Relaxed structures from a DFT study of the aqueous cleavage of the Zr-O bond of Zr(OH)2F-OZr(OH)3 (a cluster model of ZrO2) by HF with H3O⁺; 3 further explicit waters, its parts already together

They can include metastable forms and fragments. Learned potentials proposed many of the starting structures.

An intermediate (2 F, 15 H, 10 O and 2 Zr atoms, charge +1, singlet), relaxed in B3LYP-D4 in a continuum of water:
29
pbc="F F F"
O -3.317 -0.428 1.36
Zr -1.402 -0.034 1.112
O -1.239 -0.098 3.44
O 1.81 -0.21 -0.937
O -1.115 -0.052 -0.843
Zr 0.263 0.529 -2.124
O 2.068 1.544 -3.191
O 0.35 2.448 -0.864
F 0.243 -1.007 -3.387
F -0.687 1.703 -3.445
O 1.145 -2.828 -0.318
O 0.845 -0.106 1.476
O -1.257 2.001 1.173
O -0.947 -2.279 1.213
H 1.437 -1.935 -0.628
H -0.382 -0.189 3.888
H 2.755 -0.043 -1.06
H -0.181 -2.563 0.624
H -0.259 2.424 -0.061
H 1.947 2.344 -3.728
H -3.931 -0.925 1.915
H -1.682 -2.886 1.037
H 0.233 3.309 -1.294
H 2.929 1.634 -2.752
H -1.87 -0.641 3.941
H -1.234 2.561 1.963
H 0.934 -3.322 -1.125
H 1.341 -0.132 0.592
H 1.206 -0.819 2.024

The products' complex (2 F, 15 H, 10 O and 2 Zr atoms, charge +1, singlet), relaxed in B3LYP-D4 in a continuum of water:
29
pbc="F F F"
O 2.377 -0.065 -2.804
Zr 0.923 -0.358 -1.467
O 1.353 -2.566 -2.04
O 1.999 -0.436 0.257
O 0.277 1.552 -1.119
Zr -0.993 1.031 2.902
O 0.649 -0.421 2.44
O -1.922 -0.013 1.185
F -1.417 -0.348 4.26
F 0.124 2.149 4.097
O -2.658 2.055 2.994
O -0.717 -1.298 -0.642
O -0.436 -0.331 -3.361
O 0.033 2.216 1.328
H 2.727 -0.55 -3.563
H 1.865 -2.783 -2.835
H 2.933 -0.196 0.346
H 1.209 -0.422 1.586
H 0.688 -3.264 -1.934
H -0.243 2.084 -1.738
H -3.579 2.155 2.722
H 0.585 -1.338 2.747
H 0.109 1.963 0.335
H -1.149 -2.123 -0.903
H -1.445 -0.556 0.449
H -0.07 -0.447 -4.252
H -1.306 -0.76 -3.356
H -2.74 0.343 0.807
H 0.822 2.73 1.558

The reactants' complex (2 F, 15 H, 10 O and 2 Zr atoms, charge +1, singlet), relaxed in B3LYP-D4 in a continuum of water:
29
pbc="F F F"
O -0.211 0.552 2.579
Zr 1.251 0.844 0.924
O 1.688 -1.1 1.117
O 0.412 3 0.932
O -0.461 0.663 -0.334
Zr -1.93 -0.956 -0.495
O -1.064 -0.897 -2.571
O -3.014 -2.493 -1.022
F -3.277 0.44 -0.921
F 1.253 -0.068 -2.929
O -2.046 -0.932 1.544
O 2.717 1.733 1.863
O -0.182 -2.381 -0.164
O 2.179 1.079 -1.023
H -0.603 1.35 2.968
H 2.283 -1.562 1.724
H -0.34 3.288 0.392
H -1.229 -1.638 -3.173
H -3.314 -3.266 -1.514
H 3.142 2.584 2.03
H -2.285 -1.711 2.068
H 0.953 3.783 1.118
H -0.984 -0.043 2.269
H -0.105 -0.566 -2.732
H -0.543 1.326 -1.037
H 0.183 -2.8 -0.96
H 0.596 -1.986 0.339
H 1.791 0.576 -1.878
H 3.139 1.18 -1.113
